{"compound": "BaCaMo2N2", "space_group": "P-4m2", "method": "PET-MAD-S 1.6 (machine-learned potential)", "lowest optical phonon at the zone centre (negative if imaginary) [cm⁻¹]": 96.07}
{"compound": "Ga3SbN2", "space_group": "Cmc21", "method": "r²SCAN", "density [g/cm³]": 6.356, "mean distance to the nearest neighbour [Å]": 2.098, "lattice constant a [Å]": 10.75, "lattice constant b [Å]": 6.090, "lattice constant c [Å]": 5.732, "mean distance from N to its 4 nearest neighbours [Å]": 2.011}
{"compound": "trigonal S5 Se1 Sn3", "space_group": "P31m, #157", "system": "(0001) biaxial strain, ε = -0.75%", "method": "HSE06+D3(BJ)", "theoretical smallest direct gap [eV]": 2.359, "energy relative to the unstrained cell [meV/atom]": 1.313, "mean in-plane stress, positive in tension [GPa]": -1.273}
{"compound": "tetragonal C1 Ge1 Pb2", "space_group": "I-42d, #122", "method": "mBEEF", "density of states within about 0.2 eV of the Fermi level [states/eV per atom]": 0.107}